Calculated properties

## Mo/o-HfO2/Mo stack in short circuit ((001)-oriented Pca2_1 film, (110)-oriented metal), 8 cation planes thick, bcc Mo strained to fit the film, abrupt single-domain model, polarization counted from cubic fluorite, with 1/2 N added for each outermost cation at its top interface, polarized away from the top interface
HSE06 band edges on the r2SCAN+rVV10 line-up results
remark: this method missed its lab check
electron Schottky barrier height with polarization pointing away from the interface: 2.36 eV
conduction-band offset from the electrode Fermi level (P toward the interface): 2.78 eV
φ_Bp at the interface where P points from the electrode into the film: 3.80 eV
hole injection barrier at the electrode to which the polarization points: 3.37 eV

## a shorted capacitor of wurtzite AlN (0001) between Pt(111) electrodes, 8 cation planes thick, fcc Pt strained to fit the film, single domain, with 1/3 F added for each outermost cation at its top interface, polarized away from the top interface
LDA on r2SCAN+rVV10 geometries results
remark: the same calculation in HSE06 missed its lab check; an interface reacted
electron Schottky barrier height with polarization pointing away from the interface: 2.69 eV
conduction-band offset from the electrode Fermi level (P toward the interface): 3.10 eV
φ_Bp at the interface where P points from the electrode into the film: 1.65 eV
hole injection barrier at the electrode to which the polarization points: 1.24 eV

## a shorted capacitor of tetragonal (P4mm) PbZr0.5Ti0.5O3 (001) between Pd(001) electrodes, 16 cation planes thick, ending in (Zr,Ti)O2 below and PbO above, ordered alloy, fcc Pd strained to fit the film, single domain, polarized away from the top interface
RPBE on r2SCAN+rVV10 geometries results
remark: the same calculation in HSE06 missed its lab check; an interface reacted
electron Schottky barrier height with polarization pointing away from the interface: 1.59 eV
conduction-band offset from the electrode Fermi level (P toward the interface): 0.41 eV
φ_Bp at the interface where P points from the electrode into the film: 0.91 eV
hole injection barrier at the electrode to which the polarization points: 2.09 eV

## Al(001) top electrode / P4mm PbTiO3(001) / SrO-terminated SrRuO3(001) bottom electrode stack under short-circuit conditions, film of 17 cation planes, TiO2-terminated on both sides, cubic SrRuO3 perovskite and fcc aluminum adopting the film's in-plane lattice, abrupt single-domain model, polarized away from the top interface by spontaneous reversal from the opposite polarity
LDA on r2SCAN+rVV10 geometries results
remark: the same calculation in HSE06 missed its lab check; an electrode reconstructed; carriers spilled into the film in r2SCAN+rVV10, so barriers and fields reflect a pinned band edge, not the interface
electron Schottky barrier height with polarization pointing away from the interface: -0.16 eV
conduction-band offset from the electrode Fermi level (P toward the interface): -0.17 eV
φ_Bp at the interface where P points from the electrode into the film: 1.75 eV
hole injection barrier at the electrode to which the polarization points: 1.76 eV

## a shorted capacitor of polar (Pca21) Hf0.5Zr0.5O2 (001) between Zr-ended ZrB2(0001) electrodes, 8 cation planes thick, ordered alloy, AlB2-type ZrB2 strained to fit the film, abrupt single-domain model, polarization counted from cubic fluorite
LDA on r2SCAN+rVV10 geometries results
remark: the same calculation in HSE06 missed its lab check; the film became distorted at an interface
electron Schottky barrier height with polarization pointing away from the interface: 0.84 eV
conduction-band offset from the electrode Fermi level (P toward the interface): 0.24 eV

## short-circuited TiN(111)/ZrO2(001)/TiN(111) capacitor with a polar Pca2_1 film and Ti-terminated electrodes, 8 cation planes thick, rock-salt TiN strained to fit the film, abrupt single-domain model, polarization counted from cubic fluorite, with 1 O added for each outermost cation at its top interface, polarized away from the top interface
RPBE on r2SCAN+rVV10 geometries results
remark: the same calculation in HSE06 missed its lab check
electron Schottky barrier height with polarization pointing away from the interface: 1.17 eV
conduction-band offset from the electrode Fermi level (P toward the interface): 0.51 eV
φ_Bp at the interface where P points from the electrode into the film: 2.80 eV
hole injection barrier at the electrode to which the polarization points: 3.46 eV

## a shorted capacitor of wurtzite ZnO (0001) between RuAl(110) electrodes, 8 cation planes thick, CsCl-type RuAl strained to fit the film, abrupt single-domain model
PBEsol on r2SCAN+rVV10 geometries results
remark: the same calculation in HSE06 missed its lab check; the electrode is strained by up to 6.2%; an electrode reconstructed; carriers spilled into the film in r2SCAN+rVV10, so barriers and fields reflect a pinned band edge, not the interface
electron Schottky barrier height with polarization pointing away from the interface: -1.07 eV
conduction-band offset from the electrode Fermi level (P toward the interface): -0.06 eV
φ_Bp at the interface where P points from the electrode into the film: 1.77 eV
hole injection barrier at the electrode to which the polarization points: 0.76 eV

## Ru/o-Hf0.5Zr0.5O2/Ru stack in short circuit ((111)-oriented Pca2_1 film, (0001)-oriented metal), 6 cation planes thick, ordered alloy, hcp Ru strained to fit the film, abrupt single-domain model, polarization counted from cubic fluorite, with Zr in place of all the outermost cations at its top interface, polarized away from the top interface
HSE06 band edges on the r2SCAN+rVV10 line-up results
remark: this method missed its lab check
electron Schottky barrier height with polarization pointing away from the interface: 2.25 eV
conduction-band offset from the electrode Fermi level (P toward the interface): 2.44 eV
φ_Bp at the interface where P points from the electrode into the film: 3.50 eV
hole injection barrier at the electrode to which the polarization points: 3.30 eV

## TiN/AlN/TiN stack in short circuit ((0001)-oriented wurtzite film, Ti-terminated (111) electrodes), 8 cation planes thick, rock-salt TiN strained to fit the film, abrupt single-domain model, with 1/3 N added for each outermost cation at its top interface, polarized toward the top interface
PBEsol on r2SCAN+rVV10 geometries results
remark: the same calculation in HSE06 missed its lab check
electron Schottky barrier height with polarization pointing away from the interface: 1.81 eV
conduction-band offset from the electrode Fermi level (P toward the interface): 2.61 eV
φ_Bp at the interface where P points from the electrode into the film: 2.44 eV
hole injection barrier at the electrode to which the polarization points: 1.64 eV

## IrAl(110)/wz-ZnO(0001)/IrAl(110) stack in short circuit, thickness = 8 cation planes, misfit strain applied to the CsCl-type IrAl electrodes, abrupt interfaces and a single domain assumed
PBEsol with a finer k-mesh on r2SCAN+rVV10 geometries results
remark: the same calculation in HSE06 missed its lab check; the electrode is strained by up to 6.5%; an electrode reconstructed; a band edge is near the Fermi level in r2SCAN+rVV10, so carriers may spill into the film
electron Schottky barrier height with polarization pointing away from the interface: -0.62 eV
conduction-band offset from the electrode Fermi level (P toward the interface): -0.33 eV
φ_Bp at the interface where P points from the electrode into the film: 1.32 eV
hole injection barrier at the electrode to which the polarization points: 1.04 eV

## Al(001)/P4mm-BaTiO3(001)/Al(001) junction in short circuit, 16 cation planes thick, ending in TiO2 below and BaO above, fcc Al strained to fit the film, started as one domain, polarized toward the top interface, polarity named as it started
PBEsol on r2SCAN+rVV10 geometries results
remark: the same calculation in HSE06 missed its lab check; the film split into two opposed domains, so its polarization and field are only means; an electrode reconstructed; carriers spilled into the film in r2SCAN+rVV10, so barriers and fields reflect a pinned band edge, not the interface; rough, as the potential in the film isn't linear
electron Schottky barrier height with polarization pointing away from the interface: -0.22 eV
conduction-band offset from the electrode Fermi level (P toward the interface): -0.61 eV
φ_Bp at the interface where P points from the electrode into the film: 1.97 eV
hole injection barrier at the electrode to which the polarization points: 2.35 eV

## HfN/Ga0.67Sc0.33N/HfN stack in short circuit ((0001)-oriented wurtzite film, N-terminated (111) electrodes), thickness = 8 cation planes, lower-concentration cation in ordered zigzag chains, misfit strain applied to the rock-salt HfN electrodes, abrupt interfaces and a single domain assumed
r2SCAN+rVV10 results
remark: the same calculation in HSE06 missed its lab check; an electrode reconstructed
electron Schottky barrier height with polarization pointing away from the interface: 2.81 eV
conduction-band offset from the electrode Fermi level (P toward the interface): 1.23 eV
φ_Bp at the interface where P points from the electrode into the film: 0.60 eV
hole injection barrier at the electrode to which the polarization points: 2.18 eV